First-principles data

At the GGA-PBEsol level, Nb5V2 (I4/mmm) (-2.4% biaxial strain in the (001) plane) shows an E_strained − E_unstrained of 17.51 meV per atom and a mean in-plane stress (negative in compression) of -6.925 GPa.